First-principles data

crystal	system	method	remark	distance from the attacked Si to the molecule's F [Å]
SiO2 glass with six Si atoms per OH group (represented by Si36O75H6)	reaction Si-OH + HF → Si-F + H2O of one molecule with one Si-OH bond, at one 1.61 Å bond picked as typical, with the attacked Si bonded to 4 O, and the leaving O to 1 H and 1 Si at an angle of 119° to the bond, in the product	r2SCAN+rVV10	the glass is a bond-switching model	1.58
amorphous hydrogenated silicon carbonitride (a-SiCN:H) containing 39 at.% hydrogen (Si36N22C28H54 model)	reaction Si-CH3 + HF → Si-F + CH4 of one molecule with one Si-CH3 bond, one representative 1.87 Å Si–C bond, first shell of attacked Si: 2 N + 2 C, of leaving C: 3 H + 1 Si at 107°, 111° and 115° from the bond, values for the reacted structure	r2SCAN+rVV10	the glass is a bond-switching model	1.61